First-principles data

We ran r²SCAN+rVV10 on the band of the Si-O stretch of O bonded to Hf and Si (mixed with the Hf-O stretch of O bonded to Hf and Si; one mode per cell) at the reacting site before the step O-HfCl3* + H → O-HfCl2* + HCl (earlier: HfCl4 binds at O-H and loses Cl as HCl) on α-cristobalite SiO2(101) slab bearing 4.9 single silanols (≡Si-OH) per square nanometer of surface (1.6 nm² cell) (remark: such values missed their lab check in r2SCAN+rVV10) and found that its harmonic wavenumber is 1029 cm-1 and its harmonic wavenumber with D in place of H is 1031 cm-1.